| Crystal | System | Theory | Remark | Core-level Mo 3d5/2 binding energy (from the Fermi level, calibrated to one measured line) [eV] | Core-level Mo 3d5/2 binding-energy shift (relative to the substrate's own line) [eV] |
|---|---|---|---|---|---|
| Mo(110) with one threefold-site O atom per two top-layer Mo atoms (2×1 periodicity) | surface Mo atom (bonded to H, O and 10 Mo; 1.1 Å below the adsorbate-free surface's top heavy atom) beside intact adsorbed SiH3(NMe2), coverage 0.89 × 10¹⁴ cm⁻² | RPBE ΔSCF on r2SCAN+rVV10 geometries | its lab check passed, but had no case like this; at best metastable, as a reacted form is lower | 227.99 | 0.10 |